First-principles data

HSE06 ΔSCF gives a Si atom (bonded to 1 O at 1.66 Å and 2 Si at 2.30 to 2.34 Å; 1.4 Å from the defect's centre; 0.9 Å into the Si from the interface) at an O vacancy (charge 0; 0.3 Å into the Si from the interface) in a stack of SiO2 on Si(001) under 1.5% biaxial tension (remark: atoms' shifts narrowly missed their lab check; one small model of the interface; the frozen core made Si's shifts 12% too large in test molecules) a Si 2p BE shift vs. the same atom without the defect of -0.61 eV.
HSE06 ΔSCF on r2SCAN geometries gives scandium in an interstitial position (Sc_i) in diamond cubic elemental silicon (charge +3, atom: Si with 4 Si at 2.33 to 2.47 Å and 1 Sc at 2.54 Å, 2.5 Å from the defect) (remark: such values missed their lab check; one k-point can split like atoms by about 0.3 eV; the frozen core may make Si's shifts 10 to 20% too large) a binding-energy shift of the Si 2p photoemission peak from its position in the defect-free material of 1.50 eV.